r²SCAN+U gives Li2AgVCl6 (space group R3, No. 146) an average on-site plus induced spin moment μs per V of 2 Bohr magnetons.